DFT results

DFT-r2SCAN run on ScTiPd4 in #63 finished: electrons per atom (filled shells, Sc 3d) = 1.7, band centre from the Fermi level (filled shells, Sc 3d) = -2.83 eV, electrons per atom (filled shells, Ti 3d) = 2.7, band centre from the Fermi level (filled shells, Ti 3d) = -2.58 eV, electrons per atom (filled shells, Pd 4d) = 9.3, band centre from the Fermi level (filled shells, Pd 4d) = -3.65 eV
r2SCAN+U+rVV10 run on TlNiAsBr6 in #149 finished: mean Bader charge (Tl) = 0.72 e, mean Bader charge (Ni) = 1.03 e, mean Bader charge (As) = 1.06 e, mean Bader charge (Br) = -0.47 e
DFT-r2SCAN run on Ba7Ca in Fm-3m finished: volume = 63.7 Å³/atom
DFT-r2SCAN run on Ca2NiAl3 in #194 finished: states at the Fermi level = 0.45 per eV per atom